Calculations on hexagonal NTa [No. 187] (WC-type phase, stretched in the [0001] direction under uniaxial stress conditions) with DFT-r2SCAN (remark: past the first instability in r2SCAN) yield a shortest Ta–N bond length at peak stress among bonds present in the unstrained crystal of 2.53 Å and a maximum Ta–N bond length at peak stress (bonds as defined in the unstrained crystal) of 2.53 Å.